DFT results

bare cubic TaN(100), distorted, O atom (in OS; bonded to S, and to Ta of the surface) of reacted SOCl2 (split into OS (on Ta) and 2 × Cl (on Ta)), coverage 0.65 per nm²; r2SCAN+rVV10 (remark: the thin slab distorts; the surface is metastable, as it has a lower form; other products may be lower); bond length O-S: 1.68 Å; bond length O-Ta (to the surface): 1.95 Å; height above the adsorbate-free surface's top heavy atom: 1.4 Å
Mo(CH2CHCH2)(CO)2* → Mo(CO)2* + CH2CHCH2* on Mo(111); harmonic transition-state theory on r2SCAN+rVV10//rev-vdW-DF2 (remark: the same calculation in rev-vdW-DF2 missed its lab check on barriers; the barrier may be far too high, as the path may not begin at the reactant's lowest pose); log10 of the forward rate constant in s⁻¹ (200 °C): 6.8; log10 of the forward rate constant in s⁻¹ (300 °C): 8.1; log10 of the forward rate constant in s⁻¹ (400 °C): 9.0; log10 of the backward rate constant in s⁻¹ (300 °C, per site at unit coverages): 10.9
MoF5 adsorbed on Si-terminated Mo3Si(110) precovered with 5.9 CH3 per nm², 1.35 nm² cell; rev-vdW-DF2 (remark: this method missed its lab check on clean surfaces; the layer rearranges into a higher form than its reference, and a lower one may exist); adsorption energy (negative if bound): -1.98 eV
SiH3N(CH3)2(ads) → N(CH3)2(ads) + SiH3(ads) on Si-terminated TiSi2(111) (C54 phase) precovered with 1.7×10¹⁴ C6H6 per cm², slab area 1.82 × 10⁻¹⁴ cm² per cell; optB88-vdW//rev-vdW-DF2 (remark: the same calculation in rev-vdW-DF2 missed its lab check on clean surfaces' barriers; the barrier may be too high, as the path starts above the reactants' lowest state; any barrier to entering the layer is left out); energy of the transition state relative to the gas-phase reactant: -0.72 eV
regular Si-O bond near the interface of HfO2/nitrided SiO2 on Si(001), 1.4 Å into the amorphous SiO2 from interface 2, the first interface of SiO2 with HfO2, total charge 0, reaction: Si-O + H2 → Si-H + H-O; HISS (remark: one path at one site in one model; an end point may not be fully relaxed; the reactants have a lower arrangement; not checked against measurements); energy of the initial state relative to the neutral site alone and H2 in the gas: 0.15 eV
regular Si-Si bond + O, near the SiO2/Si0.75Ge0.25(001) interface (Si0.75Ge0.25 strained to Si), located in Si0.75Ge0.25, interface 1 at a distance of 1.6 Å; HISS (remark: one site in one model; shallow levels aren't counted); stable charge across the gap of Si0.75Ge0.25: 0.00 e
perovskite-type KTaO3 in which sodium replaces 6 of the potassium atoms in 8 formula units, single quasirandom supercell, fully relaxed at zero pressure, P42mc phase, pseudocubic lattice parameters a ≤ b ≤ c; PBEsol on r2SCAN+rVV10 geometries (remark: not checked against measurements); mean Born effective charge of Ta along a: 8.41 e; mean Born effective charge of Ta along b: 8.49 e; mean Born effective charge of Ta along c: 8.49 e; mean Born effective charge of O along a: -3.17 e; mean Born effective charge of O along b: -3.20 e; mean Born effective charge of O along c: -3.20 e
elementary step Zr(CH3)Br3* → ZrBr3* + CH3* on the Al-terminated D0₂₃-ZrAl3(110) slab; rev-vdW-DF2 (remark: the saddle has no imaginary mode on a rigid slab); Zr-C distance in the transition state (breaking bond): 4.00 Å; net Bader charge on the adsorbate in the transition state: -1.34 e; zero-point correction to the forward barrier: -0.04 eV
hafnon (HfSiO4), copper on the hafnium site, charge -2, spin 1/2, about C2v symmetry, nucleus: Cu with 4 O at 2.06 to 2.11 Å, part of the defect and with the most spin; r2SCAN on HSE06 geometries (remark: not checked against measurements); quadrupole coupling eQVzz/h of ⁶³Cu: 122 MHz
H2 adsorbed on Al-terminated θ-CuAl2(001) precovered with 7.5 I per nm², 1.46 nm² cell; RPBE//rev-vdW-DF2 (remark: the same calculation in rev-vdW-DF2 missed its lab check on clean surfaces; the surface itself rearranges; may include a further rebuilding of the surface); adsorption energy (negative if bound): 0.02 eV; change in adsorption energy from the clean surface (positive if weaker): 0.01 eV
β-Si3N4(0001) with 6.0 NH2 and 6.0 NH per nm², reaction N-Al(NH2)(OiPr)* + NH3 → N-Al(NH2)2* + iPrOH (co-reactant's ligand exchange; following N-H* + AlMe2(OiPr) → N-AlMe(OiPr)* + CH4 and then N-AlMe(OiPr)* + NH3 → N-Al(NH2)(OiPr)* + CH4; the grafted Al is bonded to one N and two NH2 of the surface), 1.50 nm² cell; r2SCAN+rVV10 (remark: this method missed its lab check on barriers); transition-state energy (relative to the separated reactants): 1.09 eV; reverse barrier (from the adsorbed products): 0.85 eV
CHCHCCH/Ir(100); rev-vdW-DF2 (remark: this method missed its lab check); formation energy (against CH4(g) and H2(g)): 2.70 eV
B/La co-doped zinc-blende AlN (4.17% B and 4.17% La, as fractions of cation sites), 0 GPa, Al44B2La2N48 quasirandom supercell, single configuration; r2SCAN+rVV10; volume per cation site: 21.08 Å³
the reaction CH3CH(CH3)OH* → CH3CH(CH3)O* + H* on Rh(111) precovered with 6.0 Cl per nm², 1.01 nm² cell; optB88-vdW//rev-vdW-DF2 (remark: the same calculation in rev-vdW-DF2 missed its lab check on clean surfaces' barriers; any barrier to entering the layer is left out); energy of the transition state relative to the gas-phase reactant: 0.18 eV
Si3N4/Al0.25Ga0.75N (polar faces), Ga atom (bonded to 4 N at 1.84 to 1.97 Å; 1.8 Å from the defect's centre; 1.5 Å into the Al0.25Ga0.75N from the interface at the N face (000-1) of Al0.25Ga0.75N) at an N dangling bond (backed by three Ga) (charge -1; 1.0 Å into the Al0.25Ga0.75N from the interface at the N face (000-1) of Al0.25Ga0.75N) in a stack; PBEsol ΔSCF on HSE06 geometries (remark: atoms' shifts narrowly missed their lab check; one small model of the interface); core-level Ga 2p binding-energy shift (relative to the mean line inside the Al0.25Ga0.75N without the defect): -0.51 eV; initial-state part of the Ga 2p shift (relative to the mean line inside the Al0.25Ga0.75N without the defect): -0.59 eV; final-state (screening) part of the Ga 2p shift (relative to the mean line inside the Al0.25Ga0.75N without the defect): 0.08 eV
post-reaction complex of the ligand exchange AlH(CH3)2 + SnCl4 → AlH(CH3)Cl + Sn(CH3)Cl3 in the gas phase, multiplicity = 1; ωB97X-D3(BJ); Sn-C distance (bond that the reaction forms): 2.10 Å; Sn-C Mayer bond order (bond that the reaction forms): 1.10